C₁₀H₄Cl₆N₂ (C2/c)
functional: HSE
calculated direct gap Eg^dir: 4.09 eV
calculated band gap with SOC: 4.09 eV

NaBrO2 (P21/c)
functional: r²SCAN
hole mass along the a-axis: 3.5 m₀
hole effective mass perpendicular to the ab plane: 6.9 m₀
b-axis hole effective mass: 7.4 m₀